Computed values

Crystal; Space group; System; Method; Remark; Result
TiMo₂TaSi₄; Pmm2, No. 25; (100) biaxial strain, ε = -2.4%; DFT (r2SCAN); doubtful; "electronic density of states near the Fermi level (within about 0.2 eV) 0.437 states/eV per atom; strain energy E_s 16.98 meV atom⁻¹"
Au₆CdBi; Pmm2, No. 25; -; AM05; -; electronic density of states near the Fermi level (within about 0.2 eV) 0.236 states/eV per atom
MoCr₄In; F4̄3m, No. 216; cell parameters taken from MoCr₄Al; DFT (LDA); -; electronic density of states near the Fermi level (within about 0.2 eV) 0.693 states/eV per atom
RuCu₅Al₄; P3m1, No. 156; -; HISS; -; "electronic density of states near the Fermi level (within about 0.2 eV) 0.284 states/eV per atom; spin polarization near the Fermi level -14.70 %; largest local spin magnetic moment μ_spin 1.445 μ_B"
In₃Al₂N₄Sb; R3m, No. 160; -; DFT (PBEsol); -; electronic density of states near the Fermi level (within about 0.2 eV) 0.162 states/eV per atom
SiS3; P21/m; at 1.5 GPa; DFT (LDA); -; electronic density of states near the Fermi level (within about 0.2 eV) 0.278 states/eV per atom
ScWFe; Imma; -; DFT (r2SCAN); -; "electronic density of states near the Fermi level (within about 0.2 eV) 0.589 states/eV per atom; spin polarization near the Fermi level 1.44 %; largest local spin magnetic moment μ_spin 1.615 μ_B"
Co₆PdRu; Pmm2, No. 25; -; r2SCAN-L; -; "electronic density of states near the Fermi level (within about 0.2 eV) 1.002 states/eV per atom; spin polarization near the Fermi level -46.61 %; largest local spin magnetic moment μ_spin 1.817 μ_B"
Ti₂TaMo; P4/mmm, No. 123; -; MS1; -; "electronic density of states near the Fermi level (within about 0.2 eV) 1.585 states/eV per atom; average Fermi velocity 3.444 10⁵ m/s"
B2 rhodium aluminide; -; (001) biaxial strain, ε = -0.75%; DFT (LDA); -; "electronic density of states near the Fermi level (within about 0.2 eV) 0.315 states/eV per atom; average Fermi velocity 5.217 10⁵ m/s"
Sc₅PSe₄; I4/m, No. 87; at 8 GPa; DFT (LDA); -; electronic density of states near the Fermi level (within about 0.2 eV) 0.487 states/eV per atom
TiCrP₈; C2, No. 5; -; DFT (LDA); -; "electronic density of states near the Fermi level (within about 0.2 eV) 0.480 states/eV per atom; spin polarization near the Fermi level -12.80 %; largest local spin magnetic moment μ_spin 0.459 μ_B"
PdNiSn2; P4mm; +4.5% biaxial strain in the (001) plane; DFT (r2SCAN); -; "electronic density of states near the Fermi level (within about 0.2 eV) 0.443 states/eV per atom; average Fermi velocity 5.333 10⁵ m/s; strain energy E_s 39.50 meV atom⁻¹; ⟨σ_∥⟩ (tension positive) 7.188 GPa"
Rb2AgF5; P4/mmm; -1.5% uniaxial strain along [100], other dimensions held; DFT (r2SCAN); -; "electronic density of states near the Fermi level (within about 0.2 eV) 0.633 states/eV per atom; strain energy E_s 0.894 meV atom⁻¹; uniaxial stress σ (positive in tension) -0.563 GPa"
Hf₂NbSn; Cmcm, No. 63; -; HISS; -; electronic density of states near the Fermi level (within about 0.2 eV) 0.585 states/eV per atom
VZrS₂Se₂; C2/m, No. 12; -; BEEF-vdW; -; "electronic density of states near the Fermi level (within about 0.2 eV) 0.508 states/eV per atom; spin polarization near the Fermi level 84.34 %; largest local spin magnetic moment μ_spin 1.200 μ_B"